Simulation summary

Within M06-SX, PdCd2 (space group P-3m1) is found to have a theoretical band-gap energy of 0.00 eV.
Rb2PdOSe (space group Imm2) was studied in HSE06, where its theoretical band-gap energy equals 2.24 eV.
Within HSE06, Cu2PS4 (space group I-42m) (+2.4% biaxial strain in the (001) plane, other dimensions held) (remark: doubtful: it relaxed to a cell whose proportions differ from the given one's by over 8%) is found to have a theoretical band-gap energy of 0.00 eV.
RbKAu2Se2 (space group P-3m1) (on the lattice of RbKAg2Se2) was studied in WC, where its theoretical band-gap energy equals 0.00 eV.
Within HSE06, Al4AsSb3 (space group P-4m2) is found to have a theoretical band-gap energy of 1.56 eV.
Re2CoGa (space group F-43m) was studied in PBEsol, where its theoretical band-gap energy equals 0.00 eV.
Within SOGGA, CuIrSiS4 (space group Imma) (on the lattice of CuIrGeS4) is found to have a theoretical band-gap energy of 1.13 eV.
Ca2BiSb2 (space group Immm) (+1.2% biaxial strain in the (100) plane) was studied in PBEsol+D3(BJ), where its theoretical band-gap energy equals 0.00 eV.
YNiAl2 (space group P4/mmm) was studied in HSE12s, where its theoretical band-gap energy equals 0.00 eV.
Within AM05, CuPN2 (space group I-42d) (+1.6% uniaxial strain along [001]) is found to have a theoretical band-gap energy of 1.77 eV.
Within r2SCAN, YPdAgGe2 (space group I-4m2) is found to have a theoretical band-gap energy of 0.00 eV.
PbSiO4 (space group P2/c) was studied in LDA, where its theoretical band-gap energy equals 0.67 eV.
Within PBEsol, Nb2Ag (space group I4/mmm) is found to have a theoretical band-gap energy of 0.00 eV.
permingeatite (Cu3SbSe4) was studied in r²SCAN+SOC, where its theoretical band-gap energy equals 0.00 eV. Experiment gives it a band gap of 0.31 eV (298 K).
Within HSE06+D3, hafnium trisulfide (HfS3) (space group P2_1/m) (+4.5% uniaxial strain along [010]) is found to have a theoretical band-gap energy of 2.16 eV. When unstrained HfS3 (ZrSe3 type, P21/m) is measured, the optical gap is 2.8 eV (optical absorption).
WZrO4 (space group Imm2) (on the lattice of WMoO4) was studied in SOGGA, where its theoretical band-gap energy equals 0.00 eV.
HfZrC2 (space group P4/mmm) was studied in r²SCAN+rVV10, where its theoretical band-gap energy equals 0.00 eV.
Hf2ZrSnSe8 (space group P3m1) (+2.4% shear strain between [11-20] and [0001]) was studied in M08-SO, where its theoretical band-gap energy equals 2.91 eV.
Within HSE06, Mg5Au (space group P4/mmm) (on the lattice of Mg5Ni) is found to have a theoretical band-gap energy of 0.00 eV.
HfTa2VC2 (space group Pm) was studied in PBEsol, where its theoretical band-gap energy equals 0.00 eV.
ZrAuAl5 (space group P4/mmm) was studied in PBEsol+SOC, where its theoretical band-gap energy equals 0.00 eV.
MgCa2F6 (space group P-31m) (-1.5% uniaxial strain along [0001]) was studied in N12-SX, where its theoretical band-gap energy equals 9.22 eV.
InGa3NP2As (space group Pmm2) (+3% biaxial strain in the (001) plane, other dimensions held) was studied in CAM-B3LYP, where its theoretical band-gap energy equals 2.99 eV.
Within evGW0@r²SCAN, Zr4Rh4AsP3 (space group P-43m) is found to have a theoretical band-gap energy of 1.92 eV.
Within r²SCAN+rVV10, Ga2S2Te (space group R3m) (on the lattice of Sb2S2Te) is found to have a theoretical band-gap energy of 0.00 eV.
K2MgC2O6 (space group R-3m) was studied in LDA, where its theoretical band-gap energy equals 4.01 eV.
Within HSE12, GaB2Sb3 (space group P3m1) (remark: doubtful) is found to have a theoretical band-gap energy of 0.40 eV.
Within optB88-vdW, ScAgSSe (space group R3m) is found to have a theoretical band-gap energy of 1.00 eV.
Na3VS2Se2 (space group Fmm2) was studied in HSE06, where its theoretical band-gap energy equals 1.67 eV.
Within HSE06+D3(BJ), Sn2Pt2S4TeSe3 (space group Cm) is found to have a theoretical band-gap energy of 1.16 eV.
Within HSE06, Na2LaO6I (space group R-3) (+1% biaxial strain in the (11-20) plane) is found to have a theoretical band-gap energy of 4.29 eV.
Within HSE06, ZnCd2Al2S6 (space group P1) (on the lattice of ZnCd2Al2Se6) is found to have a theoretical band-gap energy of 2.75 eV.